Calculated properties

compound & space group & functional & result \\
\hline
GaAg$_{2}$CaF$_{8}$ & #10 & r2SCAN & average second-order on-site IFC of Ag atoms 123 N/m; average second-order on-site IFC of Ca atoms 135 N/m; average second-order on-site IFC of Ga atoms 342 N/m; average second-order on-site IFC of F atoms 100 N/m \\
SnMn$_{3}$N antiperovskite & - & r2SCAN & Mn root mean square displacement (1D RMSD) at 0 K 0.044 Å; Sn root mean square displacement (1D RMSD) at 0 K 0.035 Å; N root mean square displacement (1D RMSD) at 0 K 0.055 Å \\